Computed values

BaSrRhAs (No. 38) by r2SCAN+rVV10 => reflectance at 450 nm 41 %, reflectance at 550 nm 50 %, reflectance at 633 nm 52 %, reflectance at 650 nm 50 %
TiNbCP (No. 186) by r2SCAN meta-GGA => reflectance at 450 nm 47 %, reflectance at 550 nm 49 %, reflectance at 633 nm 49 %, reflectance at 650 nm 50 %
La6Ag5Ga (No. 71) by r2SCAN meta-GGA => reflectance at 450 nm 49 %, reflectance at 550 nm 52 %, reflectance at 633 nm 56 %, reflectance at 650 nm 57 %
Hf12TiAl3 (No. 123) by r2SCAN meta-GGA => reflectance at 450 nm 56 %, reflectance at 550 nm 58 %, reflectance at 633 nm 59 %, reflectance at 650 nm 60 %
ScTiSnC (No. 164) by r2SCAN meta-GGA => reflectance at 450 nm 44 %, reflectance at 550 nm 52 %, reflectance at 633 nm 52 %, reflectance at 650 nm 54 %
Ag4S2F (Cmcm) by r2SCAN meta-GGA => reflectance at 450 nm 23 %, reflectance at 550 nm 17 %, reflectance at 633 nm 14 %, reflectance at 650 nm 18 %
SrSn2Bi (No. 123) by r2SCAN+rVV10 => reflectance at 450 nm 76 %, reflectance at 550 nm 80 %, reflectance at 633 nm 80 %, reflectance at 650 nm 80 %
Sr2Ni4Ga3Ge (No. 115) by r2SCAN meta-GGA => reflectance at 450 nm 49 %, reflectance at 550 nm 61 %, reflectance at 633 nm 66 %, reflectance at 650 nm 66 %
Ca3Mg7Ir4 (No. 12) by r2SCAN meta-GGA => reflectance at 450 nm 56 %, reflectance at 550 nm 58 %, reflectance at 633 nm 58 %, reflectance at 650 nm 59 %
Ti2CrCo (No. 123) by r2SCAN meta-GGA => reflectance at 450 nm 53 %, reflectance at 550 nm 53 %, reflectance at 633 nm 54 %, reflectance at 650 nm 54 %
LaYCu4Sn4 (P4mm) by r2SCAN meta-GGA => reflectance at 450 nm 53 %, reflectance at 550 nm 54 %, reflectance at 633 nm 55 %, reflectance at 650 nm 55 %
NiPdCuSn (No. 216) by r2SCAN meta-GGA => reflectance at 450 nm 39 %, reflectance at 550 nm 51 %, reflectance at 633 nm 51 %, reflectance at 650 nm 52 %
LiY2AlO (No. 123) by r2SCAN meta-GGA => reflectance at 450 nm 39 %, reflectance at 550 nm 44 %, reflectance at 633 nm 48 %, reflectance at 650 nm 48 %
Ba2Rh3AuSn4 (No. 115) by r2SCAN meta-GGA => reflectance at 450 nm 43 %, reflectance at 550 nm 56 %, reflectance at 633 nm 62 %, reflectance at 650 nm 61 %
Ca2Au4InGa3 (P-4m2) by r2SCAN meta-GGA => reflectance at 450 nm 63 %, reflectance at 550 nm 70 %, reflectance at 633 nm 67 %, reflectance at 650 nm 65 %
TaRhPt2 (No. 139) by r2SCAN meta-GGA => reflectance at 450 nm 57 %, reflectance at 550 nm 52 %, reflectance at 633 nm 49 %, reflectance at 650 nm 50 %
Nb8Ga (Fmmm) by r2SCAN meta-GGA => reflectance at 450 nm 54 %, reflectance at 550 nm 61 %, reflectance at 633 nm 67 %, reflectance at 650 nm 68 %
RhPdZn2 (P4/mmm) by r2SCAN meta-GGA => reflectance at 450 nm 52 %, reflectance at 550 nm 53 %, reflectance at 633 nm 59 %, reflectance at 650 nm 60 %
Sr2Pt4Sn3As (P-4m2) by r2SCAN meta-GGA => reflectance at 450 nm 44 %, reflectance at 550 nm 58 %, reflectance at 633 nm 62 %, reflectance at 650 nm 62 %
Zr6CuBi2 (No. 189) by r2SCAN meta-GGA => reflectance at 450 nm 47 %, reflectance at 550 nm 50 %, reflectance at 633 nm 51 %, reflectance at 650 nm 49 %
BaIr5Si3 (Cmcm) by r2SCAN meta-GGA => reflectance at 450 nm 47 %, reflectance at 550 nm 51 %, reflectance at 633 nm 50 %, reflectance at 650 nm 51 %
LaScPd2 (P4/mmm) by r2SCAN meta-GGA => reflectance at 450 nm 48 %, reflectance at 550 nm 52 %, reflectance at 633 nm 55 %, reflectance at 650 nm 56 %
TaPt2Cu2 (No. 12) by r2SCAN meta-GGA => reflectance at 450 nm 53 %, reflectance at 550 nm 54 %, reflectance at 633 nm 55 %, reflectance at 650 nm 55 %
Sc3Ni2In4 (No. 174) by r2SCAN meta-GGA => reflectance at 450 nm 52 %, reflectance at 550 nm 53 %, reflectance at 633 nm 56 %, reflectance at 650 nm 55 %